Computed values

1. clean Si(001)-2×1, with its top layer of As, neutral S atom on Si's site, 2.36 nm² cell: HSE06-D3(BJ)//r²SCAN+rVV10 (remark: r2SCAN+rVV10 missed its lab check; its electronic state is in doubt; may include the trapping of the dopant's carrier; the dopant has lost some of that site's bonds) ΔE(9→4) between dimer rows, negative when favorable -0.12 eV